Calculated properties

We ran r2SCAN+rVV10 on ZrCl4 on an AlN(10-10) slab terminated by one NH2 per top Al atom and one H per top N atom (coverage 1.08 per nm², intact) (remark: not checked against measurements) and found that its adsorption energy (negative if bound) is -2.15 eV.

When ZnS (space group F-43m) (in tension along [110], other stresses relaxed) is calculated with r2SCAN, the true tensile stress σ at ε = 1% is 0.98 GPa, the true tensile stress σ at ε = 2.5% is 2.35 GPa, the true tensile stress σ at ε = 5% is 4.43 GPa, the true tensile stress σ at ε = 7.5% is 6.27 GPa, the true tensile stress σ at ε = 10% is 7.84 GPa and the true tensile stress σ at ε = 12.5% is 9.17 GPa.

We ran HSE06 on the N_B–O_N pair in h-boron nitride (at the measured lattice, charge 0, spin 1/2, about Cs symmetry, nucleus: B with 3 N at 1.44 to 1.45 Å, 3.25 Å from the atom with the most spin) (remark: in a test radical the isotropic part was over 25% off the all-electron value) and found that its isotropic hyperfine parameter a for ¹¹B is -0.07 MHz and its dipolar hyperfine coupling T of ¹¹B (A∥ = a_iso + 2T) is 0.61 MHz.

We ran r2SCAN molecular dynamics on the recoil ejection of S from the surface of pristine Mo(100) after an uptake of 10.1 S atoms nm⁻² (kick along the outward normal to the S atom, which has 4 S-Mo bonds to the surface and is outermost, 0.79 nm² cell at 0 K) (remark: this method missed its lab check on differences between elements' cohesive energies; from the kinematics of one elastic head-on hit from behind, so not a sputtering threshold) and found that its minimum He ion energy needed to transfer the threshold recoil energy is 14.0 eV, its minimum Ne ion energy needed to transfer the threshold recoil energy is 5.83 eV, its minimum Ar ion energy needed to transfer the threshold recoil energy is 5.59 eV, its minimum Kr ion energy needed to transfer the threshold recoil energy is 6.90 eV, its minimum Xe ion energy needed to transfer the threshold recoil energy is 8.76 eV and its electron energy Ee required to produce the threshold recoil in a head-on elastic collision is 75.2 keV.

When a B_i center in vanadium disilicide (VSi2) (space group P6_222) (under 1 bar each of B2H6 and H2, if no compound forms) is calculated with PBEsol on rescaled r2SCAN geometries (remark: not checked against measurements), the log10 of the boron solubility (atoms per host atom) at 100 °C is -11.8 and the log10 of the boron solubility (atoms per host atom) at 400 °C is -4.5.

We ran r2SCAN+rVV10 on the etch step *Re + *O → ReO(g) (the Re is an adatom, and takes O from the terrace) on Re(0001) with a terrace O density of 1.0 per nm² (1.05 nm² cell) (remark: not checked against measurements; the open-shell product is less sure) and found that its overall energy barrier, desorption included (largest energy rise from any state to any later state) is 7.31 eV.

We ran r2SCAN on a Zn atom (neighbours O at 1.83, 1.84 and 1.93 Å; nearest metal Zn at 3.13 Å; 2.41 Å from the defect) at an O vacancy (charge +2; the missing O was bonded to 1 In and 3 Zn; nearest metals Zn at 1.9 Å, Zn at 2.3 Å, Zn at 2.4 Å, In at 2.5 Å and In at 3.3 Å) in amorphous indium zinc oxide with an atomic In:Zn ratio of 2:1 (remark: such values missed their lab check; a learned potential made the glass) and found that its QCC C_Q for Zn-67 is 60.0 MHz and its EFG tensor asymmetry is 0.38.

We ran r2SCAN on an O atom (bonded to 1 In, 1 Ga and 2 Zn; 3.95 Å from the defect) at an O vacancy (charge +2; the missing O was bonded to 2 Ga and 2 Zn; nearest metals Ga at 2.1 Å, Zn at 2.2 Å, Zn at 2.5 Å, Ga at 2.6 Å and Ga at 3.4 Å) in amorphous In-Ga-Zn oxide (In:Ga:Zn = 1:2:1) (remark: not checked against measurements; a learned potential made the glass; without the cell's charged background, about 0.2 eV higher per unit of positive charge; with the core hole its sign may differ) and found that its initial-state O 1s binding energy relative to the average for oxygen in the defect-free film is -0.20 eV and its ΔEB(O 1s, initial state) with respect to the same site in the defect-free cell is 0.27 eV.

We ran r2SCAN on an O atom (bonded to 1 Ga and 3 Zn; 2.78 Å from the defect) at an O vacancy holding one H (charge -1; as H on metal; the missing O was bonded to 2 Ga and 2 Zn; nearest metals Zn at 1.3 Å, Ga at 1.9 Å, Ga at 2.4 Å, Zn at 2.5 Å and Zn at 2.9 Å) in amorphous In-Ga-Zn oxide (In:Ga:Zn = 1:1:4) (remark: such values missed their lab check; a learned potential made the glass; metals trap two of the electrons, and in HSE06 such forms are almost never as stable as charge +1) and found that its NQCC C_Q for ¹⁷O is 1.98 MHz and its EFG tensor asymmetry is 0.36.

We ran transition-state theory with Eckart tunneling on PW6B95-D3(BJ)//ωB97X-D3(BJ) on the gas-phase abstraction Zn(C2H5)2 + O → Zn(C2H4)(C2H5) + OH (remark: in ωB97M-V at 300 °C it's limited by collisions, so only an upper bound; overstated, as the saddle lies below the reactants; the pair may be trapped as a complex) and found that its base-10 logarithm of the limiting high-pressure rate constant k∞ in cm³ molecule⁻¹ s⁻¹ at 100 °C is -9.2, its base-10 logarithm of the limiting high-pressure rate constant k∞ in cm³ molecule⁻¹ s⁻¹ at 200 °C is -9.2, its base-10 logarithm of the limiting high-pressure rate constant k∞ in cm³ molecule⁻¹ s⁻¹ at 300 °C is -9.1 and its base-10 logarithm of the limiting high-pressure rate constant k∞ in cm³ molecule⁻¹ s⁻¹ at 400 °C is -9.1.

We ran HSE06 on a Cu_Sn center in rutile tin dioxide (space group P4_2/mnm) (charge 0, spin 3/2, about C2v symmetry, nucleus: O with 1 Cu at 1.92 Å and 2 Sn at 2.05 Å, 1.92 Å from the atom with the most spin) (remark: the ground state is unsure) and found that its ¹⁷O hyperfine coupling (Axx + Ayy + Azz)/3 is -27.3 MHz, its uniaxial hyperfine constant b of the oxygen-17 nucleus (A∥ = a + 2b) is -9.31 MHz, its e²qQ/h for ¹⁷O is 7.86 MHz, its asymmetry parameter of the electric-field-gradient (EFG) tensor is 0.32, its Voronoi atomic spin population ρ is 0.162 electrons and its l = 0 projected spin population in the atom's PAW sphere is 0.011 electrons.

We ran LAK with a full core hole on r2SCAN geometries on an O atom (neighbours Ga at 1.93 Å (which has 4 O), Zn at 1.95 Å (4 O), Zn at 2.00 Å (4 O), Zn at 2.11 Å (5 O); 1.43 Å from the defect) at an O vacancy (charge +2; the missing O was bonded to 1 Ga and 3 Zn; nearest metals Ga at 1.8 Å, Zn at 2.2 Å, Zn at 2.3 Å, Zn at 2.3 Å and Zn at 3.1 Å) in amorphous gallium zinc oxide with an atomic Ga:Zn ratio of 1:2 (remark: such values missed their lab check; a learned potential made the glass) and found that its chemical shift of the O K absorption edge onset vs. the same atom with the defect absent is 0.20 eV and its O K-edge XAS spectral centroid relative to that of the same atom in the absence of the defect is -0.24 eV.

We ran PBEsol (partly with r2SCAN force constants) + T-matrix on a N_i center in beta-gallium oxide (neutral, 1 unpaired electron) (remark: not checked against measurements; leaves out scattering by the defect's spin or reorientation) and found that its minimum resonant phonon-scattering frequency, sharp or broad, from the phase shifts δ(ω) is 3.8 THz.

We ran r2SCAN on Rh2Si (space group Pnma) (Co2Si-type structure, axes b < a < c, in shear on (010) along [001], other stresses relaxed) and found that its change in volume when sheared to 17.5% strain is 2.8 %, its change in volume when sheared to 21% strain is 3.5 %, its change in volume when sheared to 24.5% strain is 4.1 %, its change in volume when sheared to 28% strain is 4.6 % and its change in volume when sheared to 31.5% strain is 5.0 %.

When an F atom (bonded to Hf of the surface) of reacted HF (split into F (on Hf) and H (on O)) on clean a-HfO2 slab (coverage 0.84 per nm²) is calculated with r2SCAN on r2SCAN+rVV10 geometries (remark: one small patch, and a learned potential made the glass; other products may be lower), the ground-state q_Bader(F) is -0.70 e, the net Bader charge of the core-ionized fluorine atom, core-hole charge included is 0.04 e and the screening electrons gained by the adsorbate with the core hole (Bader count, which overstates charge transfer) is 0.26.

When the reactant complex of the gas-phase ligand exchange WH(O)2Cl + AlH3 → WH2(O)2 + AlH2Cl (singlet) is calculated with ωB97X-D3(BJ), the entropy relative to the separated reactants at 298 K and 1 bar is -152.7 J/(mol K), the internuclear distance R(W–Al) of the additional bond between the two reactant fragments is 2.83 Å, the W–Al Mayer BO (additional inter-reactant bond) is 0.22, the internuclear distance R(O–Al) of the additional bond between the two reactant fragments is 1.90 Å, the O–Al Mayer BO (additional inter-reactant bond) is 0.60 and the q_Hirshfeld (first reactant fragment) is 0.05 e.

When polar orthorhombic (Pca21) Hf0.25Zr0.75O2 with Ga on 12.5% of the cation sites and compensating vacancies on 3.12% of the O sites (stress-free, one quasi-random Zr21Hf7Ga4O62 cell, single domain, axis 1 the long one and 3 along the polarization as counted from fluorite) is calculated with PBEsol (remark: not checked against measurements; the polar phase is strongly distorted), the elastic modulus C11 is 294 GPa, the elastic modulus C22 is 344 GPa, the elastic modulus C33 is 350 GPa, the elastic modulus C23 is 120 GPa, the elastic modulus C13 is 93 GPa and the elastic modulus C12 is 121 GPa.

We ran binary-encounter-Bethe (BEB) theory on G0W0 levels//ωB97X-D3(BJ) on gaseous SiCl2I (name: dichloroiodosilyl radical) (remark: not checked against measurements) and found that its electron-impact TICS at 10 eV is 0.123 Å², its electron-impact TICS at 12 eV is 0.895 Å², its electron-impact TICS at 15 eV is 3.20 Å², its electron-impact TICS at 20 eV is 7.12 Å², its electron-impact TICS at 30 eV is 11.9 Å² and its electron-impact TICS at 50 eV is 15.0 Å².

We ran r2SCAN ΔSCF on r2SCAN+rVV10 geometries on a C atom (in CH2O; bonded to 2 H and O, and to Al of the surface) of the adsorbed product of the step OMe* → H2C=O* + H* (earlier: OMe is adsorbed alone) on adsorbate-free Al (111) facet (coverage 0.91 per nm²) (remark: not checked against measurements; the product may have lower forms) and found that its core-level C 1s binding-energy shift (relative to C bonded to 3 H and O in gaseous MeOH, after adding the adsorbate-free surface's work function) is -3.57 eV, its initial-state part of the C 1s shift (relative to C bonded to 3 H and O in gaseous MeOH, after adding the adsorbate-free surface's work function) is 0.08 eV and its final-state (screening) part of the C 1s shift (relative to C bonded to 3 H and O in gaseous MeOH, after adding the adsorbate-free surface's work function) is -3.65 eV.

We ran r2SCAN+rVV10 on the reaction Ga-O + NH3 → Ga-NH2 + H-O of one molecule with one Ga-O bond in amorphous InGaZnO4 (at one 1.91 Å bond picked for a low transition state, with the attacked Ga bonded to 5 O, and the leaving O to 2 Ga and 1 In at angles of 104° and 105° to the bond) (remark: this method missed its lab check on reaction energies; a learned potential made the glass; other bonds change too; the search is unsure in glasses with a metal) and found that its ΔE_rxn (vs. free molecule + empty glass, negative = favourable) is 0.11 eV.

When the etch step (*C)3SiF + F(g) → (*C)2SiF2 + *C• (F• breaking the Si-C back bond, from the Si side) on F-saturated 4H-SiC(0001), where each top Si atom holds one F (0.98 nm² cell) is calculated with transition-state theory on RPBE//r2SCAN+rVV10 (remark: r2SCAN+rVV10 missed its lab check on barriers; on the hexagonally stacked one of this polytype's two terraces; semilocal DFT tends to lower or remove radicals' barriers), the log10 of the rate per vacant site in s⁻¹ for barrier crossing from the gas phase, 1 Torr and 25 °C is -7.2, the log10 of the rate per vacant site in s⁻¹ for barrier crossing from the gas phase, 1 Torr and 250 °C is -2.5 and the log10 of the rate per vacant site in s⁻¹ for barrier crossing from the gas phase, 1 Torr and 600 °C is 0.1.

When the gas-phase reaction Zr(tBu)(OMe)3 → Zr(OMe)3 + tBu is calculated with a collision-limit estimate on ωB97M-V//PBE0-D3(BJ) (remark: not checked against measurements), the log10 of the upper-bound first-order rate constant (s⁻¹) in the high-pressure limit at 300 °C is -2.6 and the log10 of the upper-bound first-order rate constant (s⁻¹) in the high-pressure limit at 400 °C is 0.8.

We ran PBE0-D3(BJ)/SMD//B3LYP-D4 with no outer waters on the aqueous conversion of [Co(C6H6NO6)(H2O)2]⁻ (distorted octahedral, quartet, ligand bound by 1 amine N and 3 carboxyl O) to [Co(C6H6NO6)(H2O)3]⁻ (capped octahedral, quartet, ligand bound by 1 amine N and 3 carboxyl O) (balanced by liquid water; ligand, in any protonation state: nitrilotriacetate) (remark: not checked against measurements) and found that its standard Gibbs energy change at 25 °C is 17.9 kJ mol⁻¹.

We ran RPBE//rev-vdW-DF2 on the cyclo[C(O)CHCH2CHCHCHCHCH] surface species on rhodium (100) (remark: the same calculation in rev-vdW-DF2 missed its lab check) and found that its formation energy w.r.t. H2O(g) + CH4(g) + H2(g) is 9.79 eV.